DFT results

tetragonal NbBiSr2O6 (space group P4/mmm, #123) | DFT (LDA) | computed band gap: 0.00 eV
tetragonal niobium pentafluoride (space group I4/m, #87) | HSE06@PBE | computed band gap: 7.03 eV
GeSi5 (space group P-3m1) | DFT-HSE06 | computed band gap: 0.93 eV
cubic CaBa3F8 (space group Pm-3m, #221) | HSE06@PBE | computed band gap: 7.99 eV